First-principles data

Within rev-vdW-DF2, TiCl₄ adsorbed on an aluminum-terminated Al₃Ti(110) slab precovered with 17.9 titanium atoms per nm² (1.4 nm² of surface per periodic cell) (remark: this method missed its lab check on clean surfaces; the surface itself rearranges; the program warned about an electronic state; it may split as it lands) is found to have an adsorption energy, with more negative values meaning stronger binding of -6.64 eV and a ΔE_ads relative to the clean surface (positive = weaker adsorption) of -4.30 eV.

Within RPBE//rev-vdW-DF2, Mo(PhEt)2 adsorbed on Mo(321) precovered with 0.6 PhEt per nm² (1.67 nm² cell, PhEt: ethylbenzene) (remark: the same calculation in rev-vdW-DF2 missed its lab check on clean surfaces; an adsorbate's ring lies on the surface, and has nearly left its metal) is found to have an adsorption energy, with more negative values meaning stronger binding of -2.39 eV and a ΔE_ads relative to the clean surface (positive = weaker adsorption) of 0.49 eV.

Within rev-vdW-DF2, WCl₅ adsorbed on the Cl-precovered (6.4 nm⁻²), Si-terminated (112) surface of tetragonal WSi₂ (1.24 nm² of surface per periodic cell) (remark: this method missed its lab check on clean surfaces; the surface itself rearranges; the layer has a lower arrangement that the search missed; may include a further rebuilding of the surface) is found to have an adsorption energy, with more negative values meaning stronger binding of -0.59 eV.

Al(Me-amd)(C2H5)2 adsorbed on Al/Cu-terminated θ-CuAl2(101) (Me-amd: N,N'-dimethylacetamidinate) was studied in optB88-vdW//rev-vdW-DF2 (remark: the same calculation in rev-vdW-DF2 missed its lab check), where its adsorption energy, with more negative values meaning stronger binding equals -1.58 eV and its formation energy taking Al(s), CH₄(g), NH₃(g) and H₂(g) as the reference states equals 4.23 eV.

Within HSE06-D3//r2SCAN+rVV10, SiH₂I₂ on the pristine bixbyite In₂O₃ (111) surface (0.56 intact molecules per nm²) (remark: not checked against measurements; at best metastable, as a reacted form is lower in r2SCAN+rVV10) is found to have an E_ad (negative values indicate attraction to the surface) of -1.42 eV.

SiMe3Cl adsorbed on Ge(110), with one H on each top Ge atom (coverage 0.74 per nm², intact) was studied in ωB97M-V//r2SCAN+rVV10 (remark: not checked against measurements), where its E_ad (negative values indicate attraction to the surface) equals -0.37 eV.

MoO₂Cl₂ adsorbed on the H-precovered (7.3 nm⁻²), Si-terminated (112) surface of tetragonal MoSi₂ (1.24 nm² of surface per periodic cell) was studied in RPBE//rev-vdW-DF2 (remark: the same calculation in rev-vdW-DF2 missed its lab check on clean surfaces; the surface itself rearranges; the layer rearranges into a higher form than its reference, and a lower one may exist; an adsorbed state may be short-lived; it may split as it lands), where its adsorption energy, with more negative values meaning stronger binding equals -0.98 eV and its ΔE_ads relative to the clean surface (positive = weaker adsorption) equals 0.41 eV.

Within rev-vdW-DF2, AlHCl₂ on the (001) face of Al/Cu-terminated η2-CuAl in the b < c < a setting (remark: this method missed its lab check) is found to have an adsorption energy, with more negative values meaning stronger binding of -2.09 eV and a ΔE_f (vs. Al(s), HCl(g), H₂(g)) of -3.76 eV.

Within optB88-vdW//rev-vdW-DF2, Al(C₂H₅)₃ on the Al/Sc-terminated (111) surface of Al₃Sc at an initial N(CH₃)₂ coverage of 3.4 nm⁻² (1.16 nm² of surface per periodic cell) (remark: the same calculation in rev-vdW-DF2 missed its lab check on clean surfaces) is found to have an adsorption energy, with more negative values meaning stronger binding of -0.79 eV.

Within r2SCAN+rVV10//rev-vdW-DF2, Ni(acac)2 adsorbed on Al-terminated NiAl(100) (acac: acetylacetonate) (remark: the same calculation in rev-vdW-DF2 missed its lab check) is found to have an adsorption energy, with more negative values meaning stronger binding of -7.03 eV and a formation energy taking Ni(s), CH₄(g), H₂O(g) and H₂(g) as the reference states of 5.39 eV.

Within rev-vdW-DF2, adsorbed RuF₅ on Al/Ru-terminated RuAl(110) (remark: this method missed its lab check) is found to have an adsorption energy, with more negative values meaning stronger binding of -5.42 eV and a ΔE_f (vs. Ru(s), HF(g), H₂(g)) of -1.03 eV.

Within RPBE//rev-vdW-DF2, CH₃F on the Si/Ti-terminated C54 TiSi₂(131) surface (a < b < c setting) (remark: the same calculation in rev-vdW-DF2 missed its lab check) is found to have an adsorption energy, with more negative values meaning stronger binding of -0.35 eV and a ΔE_form with CH₄, HF and H₂ gases as the energy reference of 0.86 eV.

Within vdW-DF2, Si(OEt)4 adsorbed on bare Cu(100) (coverage 0.99 per nm², intact) (remark: the same calculation in r2SCAN+rVV10 missed its lab check) is found to have an E_ad (negative values indicate attraction to the surface) of -0.89 eV.

Within rev-vdW-DF2, HCN/Ir(100) (remark: this method missed its lab check) is found to have an adsorption energy, with more negative values meaning stronger binding of -2.28 eV and a ΔE_form with CH₄, NH₃ and H₂ gases as the energy reference of 0.93 eV.

O3 adsorbed on Ru(0001) precovered with 2.9 PF3 per nm² (1.02 nm² cell) was studied in RPBE//rev-vdW-DF2 (remark: the same calculation in rev-vdW-DF2 missed its lab check on clean surfaces; an adsorbed state may be short-lived; only a state on top of the layer, and a chemisorbed one may have been missed; it may split as it lands), where its adsorption energy, with more negative values meaning stronger binding equals -0.01 eV.

(dimethylamino)trimethylsilane adsorbed on clean Ni(100) (1.04 intact molecules per nm²) was studied in rev-vdW-DF2 (remark: the same calculation in r2SCAN+rVV10 missed its lab check), where its E_ad (negative values indicate attraction to the surface) equals -1.13 eV.